| Compound | Space group | System | Method | Remark | WF [eV] |
|---|---|---|---|---|---|
| CaAgGe2(010) surface | Pnma, No. 62 | d_slab = 10.8 Å | HSE06 hybrid DFT | - | 3.69 |
| CaRuP(100) surface | P4/nmm, No. 129 | d_slab = 12.1 Å | MS-PBEl | - | 2.82 |
| Sc3Pt4In(10-10) surface | R-3m, No. 166 | d_slab = 6.6 Å | r²SCAN+SOC | - | 3.68 |
| HfTa5Mo4(110) surface | P4/mmm, No. 123 | d_slab = 6.8 Å | HSE06 hybrid DFT | - | 4.71 |
| YSc2ZrSb2(100) surface | I4mm, No. 107 | d_slab = 8.3 Å | r²SCAN+SOC | - | 3.44 |
| ScPt2In(110) surface | P4/mmm, No. 123 | d_slab = 21.9 Å | DFT (PBEsol) | - | 4.30 |
| TiWNi2Si2(010) surface | P2_1/m, No. 11 | d_slab = 3.6 Å | DFT-LDA | - | 4.82 |
| Y4AgZn(101) surface | P4/mmm, No. 123 | d_slab = 10.2 Å | r2SCAN meta-GGA | - | 2.94 |
| Si2CGe(010) surface | C2/m, No. 12 | d_slab = 3.5 Å | DFT-LDA | - | 4.79 |
| HfPdCu | - | (110) film, ca. 7 Å thick, outermost copper exchanged for manganese | r2SCAN meta-GGA | - | 4.47 |
| Ca3Mg4La(110) surface | P4/mmm, No. 123 | d_slab = 11.1 Å | DFT (PBEsol) | - | 3.14 |
| Mg7InSn2(100) surface | I4/mmm, No. 139 | d_slab = 4.8 Å | r2SCAN meta-GGA | - | 3.70 |
| Pt5PdGe2Si | Amm2 | (010) surface, 17.1 Å film | HSE06 hybrid DFT | - | 4.95 |
| Y3RhNi | P21/m | (010) surface, 5.9 Å film | DFT (PBEsol) | - | 2.79 |
| Ru3Ir | Pmmn | (100) surface, 6.4 Å film | HSE06 hybrid DFT | - | 5.31 |
| BaMg2AuSi(100) surface | I4mm, No. 107 | d_slab = 9.1 Å | r²SCAN+rVV10 | - | 3.24 |
| LaAu2ZnAl2(11-20) surface | P-3m1, No. 164 | d_slab = 4.4 Å | r2SCAN meta-GGA | - | 4.19 |
| BaZn2Bi2 | I4/mmm | (100) surface, 10.0 Å film | DFT (PBEsol) | - | 3.72 |
| Cu3Au-type Pt3In(111) surface | - | d_slab = 11.5 Å | r2SCAN meta-GGA | - | 4.89 |
| La5SiTe4(110) surface | I4/m, No. 87 | d_slab = 14.2 Å | TM | - | 2.90 |
| Fe3Ni | R-3m | (0001) surface, 4.0 Å film | HISS | - | 3.69 |
| Ag4ZnIn2(100) surface | C2/m, No. 12 | d_slab = 17.4 Å | HSE06 hybrid DFT | doubtful | 3.92 |
| BaPtGa3 | - | (100) film, about 11 Å thick, with In for the outermost Ga | HSE06 hybrid DFT | - | 3.57 |
| Co2Pt2Ni5(001) surface | C2/m, No. 12 | d_slab = 10.8 Å | DFT (PBEsol) | - | 5.25 |
| Ti2Rh3Cu(10-10) surface | P-3m1, No. 164 | d_slab = 3.7 Å | rev-vdW-DF2 | - | 4.40 |
| ZrTa2Nb3 | P4/mmm | (110) surface, 7.0 Å film | r²SCAN+SOC | - | 4.64 |
| La2RuPd(110) surface | Fm-3m, No. 225 | d_slab = 5.0 Å | r2SCAN meta-GGA | - | 2.63 |
| Ca2NiCuSn4(010) surface | Amm2, No. 38 | d_slab = 4.4 Å | HSE06 hybrid DFT | doubtful | 3.59 |
| MnAu3(0001) surface | P6_3/mmc, No. 194 | d_slab = 11.7 Å | DFT (PBEsol) | not the ground state | 4.93 |
| GeSiC2(100) surface | Ama2, No. 40 | d_slab = 13.2 Å | DFT (PBEsol) | - | 4.71 |
| RhPt2Cu8(100) surface | C2/m, No. 12 | d_slab = 12.7 Å | BEEF-vdW | - | 5.28 |
| Nb2Se | - | Sb_{Nb} center (13-fold site) in a sheet, on 1 of 16 sublattice sites | r2SCAN meta-GGA | doubtful | 4.06 |